Simulation summary

Within DD-PBE0 on HSE06 geometries, the N(O)-N(O) associate in ferroelectric orthorhombic HfO2 (charge +1, spin 1/2, on the O site with 3 Hf at a mean 2.10 Å and the O site with 3 Hf at a mean 2.10 Å, about C1 symmetry, nucleus: Hf with 6 O at 2.04 to 2.25 Å and 1 N at 2.35 Å, 3.2 Å from the atom with the most spin) (remark: the electron may be partly the host's own) is found to have an integrated spin magnetization in the atom's Voronoi volume of 0.036 electrons.

Cr on Si's site in 3C-SiC [F-43m] (3C polytype, charge +1, spin 1/2, about D2d symmetry, nucleus: Si with 4 C at 1.88 to 1.90 Å, 3.1 Å from the atom with the most spin, mean of 8 alike) was studied in PBEsol on HSE06 geometries, where its integrated spin magnetization in the atom's Voronoi volume equals 0.010 electrons.